Computed values

## pseudomorphic Ta on bare θ-TaN(0001), ending in Ta
r²SCAN+rVV10 results
lower principal epitaxial strain with respect to its own bcc (110) (positive = tensile): -11.1 %
larger principal misfit strain relative to its own bcc (110) (tensile positive): 8.9 %
pseudomorphic biaxial strain against an fcc (111) layer at unchanged atomic volume (positive if stretched): -0.2 %

## pseudomorphic Mo on Mg(0001)
r²SCAN+rVV10 results
lower principal epitaxial strain with respect to its own bcc (110) (positive = tensile): 1.1 %
larger principal misfit strain relative to its own bcc (110) (tensile positive): 23.8 %
pseudomorphic biaxial strain against an fcc (111) layer at unchanged atomic volume (positive if stretched): 13.4 %

## pseudomorphic Mo on Rh(111)
r²SCAN+rVV10 results
lower principal epitaxial strain with respect to its own bcc (110) (positive = tensile): -14.8 %
larger principal misfit strain relative to its own bcc (110) (tensile positive): 4.4 %
pseudomorphic biaxial strain against an fcc (111) layer at unchanged atomic volume (positive if stretched): -4.3 %

## pseudomorphic V on bare TiN(111), ending in Ti
r²SCAN+rVV10 results
lower principal epitaxial strain with respect to its own bcc (110) (positive = tensile): 0.4 %
larger principal misfit strain relative to its own bcc (110) (tensile positive): 23.0 %
pseudomorphic biaxial strain against an fcc (111) layer at unchanged atomic volume (positive if stretched): 12.7 %

## epitaxial Au strained to the in-plane lattice of Mo(110)
r²SCAN+rVV10 results
lower principal misfit strain (positive if stretched) (against its own fcc (111)): -11.5 %
higher principal misfit strain (positive if stretched) (against its own fcc (111)): 8.4 %
equi-biaxial in-plane strain referenced to volume-matched bcc (110) (positive = tensile): -3.4 %

## epitaxial Cu strained to the in-plane lattice of W(110)
r²SCAN+rVV10 results
lower principal misfit strain (positive if stretched) (against its own fcc (111)): 2.5 %
higher principal misfit strain (positive if stretched) (against its own fcc (111)): 25.6 %
equi-biaxial in-plane strain referenced to volume-matched bcc (110) (positive = tensile): 11.9 %

## epitaxial V strained to the in-plane lattice of Mo(110)
r²SCAN+rVV10 results
lower principal epitaxial strain with respect to its own bcc (110) (positive = tensile): 5.6 %
larger principal misfit strain relative to its own bcc (110) (tensile positive): 5.7 %

## epitaxial Al strained to the in-plane lattice of Mo(110)
r²SCAN+rVV10 results
lower principal misfit strain (positive if stretched) (against its own fcc (111)): -9.0 %
higher principal misfit strain (positive if stretched) (against its own fcc (111)): 11.4 %
equi-biaxial in-plane strain referenced to volume-matched bcc (110) (positive = tensile): -0.7 %

## tungsten film strained to the in-plane lattice constant of monolayer MoS₂
r²SCAN+rVV10 results
lower principal epitaxial strain with respect to its own bcc (110) (positive = tensile): 0.3 %
larger principal misfit strain relative to its own bcc (110) (tensile positive): 22.9 %
pseudomorphic biaxial strain against an fcc (111) layer at unchanged atomic volume (positive if stretched): 12.6 %

## epitaxial Os strained to the in-plane lattice of Nb(110)
r²SCAN+rVV10 results
lower principal misfit strain (positive if stretched) (against its own hcp (0001)): -1.5 %
higher principal misfit strain (positive if stretched) (against its own hcp (0001)): 20.6 %
equi-biaxial in-plane strain referenced to volume-matched bcc (110) (positive = tensile): 8.7 %

## tungsten film strained to the in-plane lattice constant of monolayer WS₂
r²SCAN+rVV10 results
lower principal epitaxial strain with respect to its own bcc (110) (positive = tensile): 0.3 %
larger principal misfit strain relative to its own bcc (110) (tensile positive): 22.8 %
pseudomorphic biaxial strain against an fcc (111) layer at unchanged atomic volume (positive if stretched): 12.5 %

## epitaxial V strained to the in-plane lattice of Pt(111)
r²SCAN+rVV10 results
lower principal epitaxial strain with respect to its own bcc (110) (positive = tensile): -6.7 %
larger principal misfit strain relative to its own bcc (110) (tensile positive): 14.3 %
pseudomorphic biaxial strain against an fcc (111) layer at unchanged atomic volume (positive if stretched): 4.7 %

## epitaxial Mo strained to the in-plane lattice of Ir(111)
r²SCAN+rVV10 results
lower principal epitaxial strain with respect to its own bcc (110) (positive = tensile): -13.8 %
larger principal misfit strain relative to its own bcc (110) (tensile positive): 5.6 %
pseudomorphic biaxial strain against an fcc (111) layer at unchanged atomic volume (positive if stretched): -3.2 %

## pseudomorphic Mo on bare Ta-terminated theta-TaN(0001)
r²SCAN+rVV10 results
lower principal epitaxial strain with respect to its own bcc (110) (positive = tensile): -6.8 %
larger principal misfit strain relative to its own bcc (110) (tensile positive): 14.2 %
pseudomorphic biaxial strain against an fcc (111) layer at unchanged atomic volume (positive if stretched): 4.6 %

## epitaxial Ni strained to the in-plane lattice of V(110)
r²SCAN+rVV10 results
lower principal misfit strain (positive if stretched) (against its own fcc (111)): -0.9 %
higher principal misfit strain (positive if stretched) (against its own fcc (111)): 21.4 %
equi-biaxial in-plane strain referenced to volume-matched bcc (110) (positive = tensile): 8.2 %

## epitaxial Co strained to the in-plane lattice of Nb(110)
r²SCAN+rVV10 results
lower principal misfit strain (positive if stretched) (against its own hcp (0001)): 9.1 %
higher principal misfit strain (positive if stretched) (against its own hcp (0001)): 33.7 %
equi-biaxial in-plane strain referenced to volume-matched bcc (110) (positive = tensile): 19.3 %